{"compound": "tetragonal Os2PrSi2", "space_group": "#139", "method": "r2SCAN", "a-axis plasma energy [eV]": 4.0, "plasma frequency ω_p along c [eV]": 5.9}
{"compound": "La2Ir2Cu", "space_group": "Immm", "method": "r2SCAN", "a-axis plasma energy [eV]": 4.8, "b-axis plasma energy [eV]": 3.5, "plasma frequency ω_p along c [eV]": 3.8}
{"compound": "D022 titanium trialuminide", "method": "r2SCAN", "plasma frequency [eV]": 4.4, "Fermi-surface rms of the electron group velocity [×10⁶ m/s]": 0.54, "electron–phonon coupling-weighted log-average phonon energy ħω_log [meV]": 31, "coupling-weighted RMS phonon energy [meV]": 34, "Eliashberg function moment 2∫ω α²F(ω) dω [meV²]": 190, "energy below which phonons contribute 50% of the EPC constant λ [meV]": 33}
{"compound": "YCu2Si2", "space_group": "I4/mmm", "method": "r2SCAN", "a-axis plasma energy [eV]": 5.1, "plasma frequency ω_p along c [eV]": 5.1}
{"compound": "tetragonal Al4Ta2Zr", "space_group": "#139", "method": "PBEsol with spin–orbit coupling", "plasma frequency [eV]": 1.8, "Fermi-surface rms of the electron group velocity [×10⁶ m/s]": 0.32, "electron–phonon coupling-weighted log-average phonon energy ħω_log [meV]": 18, "coupling-weighted RMS phonon energy [meV]": 22, "Eliashberg function moment 2∫ω α²F(ω) dω [meV²]": 69, "energy below which phonons contribute 50% of the EPC constant λ [meV]": 15}
{"compound": "rhombohedral BiIn2Te", "space_group": "#166", "method": "r2SCAN", "a-axis plasma energy [eV]": 5.9, "plasma frequency ω_p along c [eV]": 5.9}
{"compound": "orthorhombic B4Hf3", "space_group": "#71", "method": "PBEsol with spin–orbit coupling", "plasma frequency [eV]": 4.3, "Fermi-surface rms of the electron group velocity [×10⁶ m/s]": 0.49, "N_↑(E_F) + N_↓(E_F) [per eV per atom]": 0.34, "electron-phonon interaction constant λ_el-ph": 0.26, "transport electron-phonon coupling constant": 0.32, "λ_tr-weighted median phonon energy [meV]": 21}
{"compound": "trigonal CuNiSb2", "space_group": "#164", "method": "r2SCAN", "a-axis plasma energy [eV]": 6.7, "plasma frequency ω_p along c [eV]": 5.2}
{"compound": "tetragonal Al4Sr", "space_group": "#139", "method": "r2SCAN", "plasma frequency [eV]": 4.4, "Fermi-surface rms of the electron group velocity [×10⁶ m/s]": 0.83, "N_↑(E_F) + N_↓(E_F) [per eV per atom]": 0.24, "electron-phonon interaction constant λ_el-ph": 0.35, "transport electron-phonon coupling constant": 0.38, "λ_tr-weighted median phonon energy [meV]": 14}
{"compound": "cubic MgNY3", "space_group": "#221", "method": "r2SCAN", "plasma frequency [eV]": 1.7, "Fermi-surface rms of the electron group velocity [×10⁶ m/s]": 0.21, "N_↑(E_F) + N_↓(E_F) [per eV per atom]": 0.59, "electron-phonon interaction constant λ_el-ph": 0.32, "transport electron-phonon coupling constant": 0.40, "λ_tr-weighted median phonon energy [meV]": 8.1}
{"compound": "ScMg2Rh3", "space_group": "P-3m1", "method": "r2SCAN", "plasma frequency [eV]": 6.0, "Fermi-surface rms of the electron group velocity [×10⁶ m/s]": 0.73, "electron–phonon coupling-weighted log-average phonon energy ħω_log [meV]": 17, "coupling-weighted RMS phonon energy [meV]": 21, "Eliashberg function moment 2∫ω α²F(ω) dω [meV²]": 60, "energy below which phonons contribute 50% of the EPC constant λ [meV]": 16}
{"compound": "tetragonal Co2HoSi2", "space_group": "#139", "method": "r2SCAN", "plasma frequency [eV]": 4.1, "Fermi-surface rms of the electron group velocity [×10⁶ m/s]": 0.47, "N_↑(E_F) + N_↓(E_F) [per eV per atom]": 0.41, "electron-phonon interaction constant λ_el-ph": 0.18, "transport electron-phonon coupling constant": 0.20, "λ_tr-weighted median phonon energy [meV]": 23}
{"compound": "tetragonal BaPdRhSn2", "space_group": "#129", "method": "PBEsol with spin–orbit coupling", "plasma frequency [eV]": 3.8, "Fermi-surface rms of the electron group velocity [×10⁶ m/s]": 0.53, "electron–phonon coupling-weighted log-average phonon energy ħω_log [meV]": 9.5, "coupling-weighted RMS phonon energy [meV]": 12, "Eliashberg function moment 2∫ω α²F(ω) dω [meV²]": 49, "energy below which phonons contribute 50% of the EPC constant λ [meV]": 9.4}
{"compound": "tetragonal CaCoIrSi2", "space_group": "#119", "method": "r2SCAN", "a-axis plasma energy [eV]": 3.9, "plasma frequency ω_p along c [eV]": 5.0}
{"compound": "GeSbTe3", "space_group": "R3m", "method": "PBEsol with spin–orbit coupling", "plasma frequency [eV]": 4.8, "Fermi-surface rms of the electron group velocity [×10⁶ m/s]": 0.69, "electron–phonon coupling-weighted log-average phonon energy ħω_log [meV]": 7.7, "coupling-weighted RMS phonon energy [meV]": 10, "Eliashberg function moment 2∫ω α²F(ω) dω [meV²]": 62, "energy below which phonons contribute 50% of the EPC constant λ [meV]": 8.3}
{"compound": "tetragonal HfN2Sc", "space_group": "#123", "method": "r2SCAN", "plasma frequency [eV]": 6.9, "Fermi-surface rms of the electron group velocity [×10⁶ m/s]": 1.01, "N_↑(E_F) + N_↓(E_F) [per eV per atom]": 0.20, "electron-phonon interaction constant λ_el-ph": 0.41, "transport electron-phonon coupling constant": 0.54, "λ_tr-weighted median phonon energy [meV]": 38}
{"compound": "Ti4C3N", "space_group": "Pm-3m", "method": "r2SCAN", "plasma frequency [eV]": 4.8, "Fermi-surface rms of the electron group velocity [×10⁶ m/s]": 0.64, "N_↑(E_F) + N_↓(E_F) [per eV per atom]": 0.21, "electron-phonon interaction constant λ_el-ph": 0.36, "transport electron-phonon coupling constant": 0.43, "λ_tr-weighted median phonon energy [meV]": 45}
{"compound": "hexagonal BiCa", "space_group": "#194", "method": "PBEsol with spin–orbit coupling", "a-axis plasma energy [eV]": 1.5, "plasma frequency ω_p along c [eV]": 7.1}
{"compound": "tetragonal Ge3Ta5", "space_group": "#140", "method": "r2SCAN", "a-axis plasma energy [eV]": 4.1, "plasma frequency ω_p along c [eV]": 3.9}
{"compound": "tetragonal HoNi2Si2", "space_group": "#139", "method": "r2SCAN", "plasma frequency [eV]": 5.1, "Fermi-surface rms of the electron group velocity [×10⁶ m/s]": 0.47, "N_↑(E_F) + N_↓(E_F) [per eV per atom]": 0.68, "electron-phonon interaction constant λ_el-ph": 0.43, "transport electron-phonon coupling constant": 0.49, "λ_tr-weighted median phonon energy [meV]": 18}
{"compound": "orthorhombic diiron carbide", "space_group": "#58", "method": "PBEsol", "majority-spin plasma energy [eV]": 3.4, "majority-spin DOS at E_F [per eV per atom]": 0.20, "electron-phonon coupling strength in the majority-spin channel": 0.30, "spin-resolved λ_tr for the majority channel": 0.32, "ω_p for minority-spin electrons [eV]": 3.2, "Fermi-level DOS of minority-spin electrons [per eV per atom]": 0.58}
{"compound": "hexagonal palladium monotelluride", "method": "PBEsol with spin–orbit coupling", "a-axis plasma energy [eV]": 5.2, "plasma frequency ω_p along c [eV]": 6.2}
{"compound": "tetragonal S3Y4Zn", "space_group": "#139", "method": "r2SCAN", "plasma frequency [eV]": 2.5, "Fermi-surface rms of the electron group velocity [×10⁶ m/s]": 0.43, "N_↑(E_F) + N_↓(E_F) [per eV per atom]": 0.29, "electron-phonon interaction constant λ_el-ph": 0.18, "transport electron-phonon coupling constant": 0.20, "λ_tr-weighted median phonon energy [meV]": 19}
{"compound": "ThRh2B2C", "space_group": "I4/mmm", "method": "r2SCAN", "plasma frequency [eV]": 4.4, "Fermi-surface rms of the electron group velocity [×10⁶ m/s]": 0.73, "electron–phonon coupling-weighted log-average phonon energy ħω_log [meV]": 22, "coupling-weighted RMS phonon energy [meV]": 40, "Eliashberg function moment 2∫ω α²F(ω) dω [meV²]": 420, "energy below which phonons contribute 50% of the EPC constant λ [meV]": 19}